With r²SCAN, we obtain for the point defect Nb(Hf) in monoclinic HfGaF5 (space group C2/c) (on 1 of 4 sublattice sites) a net magnetic moment of the simulation cell (spin only) of 1 μ_B. Calculations on orthorhombic ordered Hf0.5Ti0.5Si2 (space group Pmma) with r²SCAN yield a unit cell dimension a of 3.609 Å, a lattice parameter b of 3.591 Å and a c lattice constant of 14.05 Å. With r²SCAN, we obtain for the point defect V(Pd)^{0} (site 3 of 4) in tetragonal Ti2NbPd9 (space group P4/mmm) (48 atoms per supercell) an electronic density of states near the Fermi level (within about 0.4 eV) of 1.032 states/eV per atom. With HSE, we obtain for the point defect Si(P) in monoclinic ordered InP0.25As0.75 (space group Pm) (on 1 of 4 sublattice sites) (remark: doubtful: it includes the strain energy of another functional's geometry) an energy of substitution of 2.0 eV. With HSE, we obtain for a neutral C interstitial in CaY2Rh9 (space group C2/m) (36-atom cell) an electronic density of states near the Fermi level (within about 0.4 eV) of 0.602 states/eV per atom. With r²SCAN, we obtain for Rb2Ag2CdHgSe4 (space group C222) an atomic volume of 28 Å³/atom. With GGA-PBEsol, we obtain for the point defect Y(Pt)^{0} in tetragonal Y2PtAg (space group P4/mmm) (32 atoms per supercell) an electronic density of states near the Fermi level (within about 0.4 eV) of 0.749 states/eV per atom. With mBEEF, we obtain for the (11-20) surface plane of trigonal BaSn2Te3 (space group P-3m1) (9.2 Å thick film) an IP of 4.3 eV.